Simulation summary

Crystal & Space group & Method & Remark & Electron vd (20 kV/cm) [10⁷ cm/s] \\
\hline
Ag2BeGeS4 & I-4, tetragonal & ensemble Monte Carlo (on r2SCAN's valleys corrected by HSE06) & - & 0.754 \\
SrZn2As2 & P-3m1, trigonal & ensemble Monte Carlo (on r2SCAN's valleys corrected by HSE06) & with couplings borrowed from higher states & 1.037 \\
CsSb2S4 & P-1, triclinic & ensemble Monte Carlo (on r2SCAN's valleys corrected by HSE06) & - & 0.077 \\
K2GeSe3 & P-1 & ensemble Monte Carlo (on r2SCAN's valleys corrected by HSE06) & with couplings borrowed from higher states & 0.0251 \\
Cu2ZnSiSe3S & Cm & ensemble Monte Carlo (on r2SCAN's valleys corrected by HSE06) & - & 1.392 \\